* Ga dangling bond (backed by two As and one O) with Si in place of the Ga near the interface of Al2O3 on cation-terminated In0.5Ga0.5As(001), 0.4 Å into the In₀.₅Ga₀.₅As from interface 1, its upper cation-terminated (001) face against Al₂O₃: DFT (r2SCAN) (remark: one site in one model; one charge is only metastable; the same calculation in HSE06 missed its lab check) thermodynamic charge transition level ε(0/-1) referenced to the In₀.₅Ga₀.₅As valence band maximum 2.23 eV